First-principles data

Task: estimate the r²SCAN+rVV10 result for the band of the rock of SiH2 bonded to two Si (mixed with the wag of H bonded to two Si; motion of the slab's own bonds; one mode per cell) at the reacting site after the step Si2H6(g) → Si2H5* + H* (at the two atoms of one dimer (bare Si and bare Si)) on clean 2×1-reconstructed Si(001) surface (2.4 nm² cell) (remark: the product may have lower forms).
Answer: harmonic vibrational wavenumber ν̃ 489 cm^-1